Simulation summary

Formula  Symmetry  Method  Enthalpy of formation [eV/atom]
Zr5Sb3S  P63/mcm  r²SCAN  -1.06